Calculated properties

Q: What does r2SCAN+rVV10 give for the reaction O-H* + SiH2(NHtBu)2 → O-SiH(NHtBu)2* + H2 (first ligand exchange) on a-SiO2 slab with a surface OH concentration of 4.1 per nm² (in-plane supercell area of 1.45 nm²) (remark: one patch of a glass that a learned potential made)?
A: The final-state Si–O bond length (new bond) is 1.64 Å.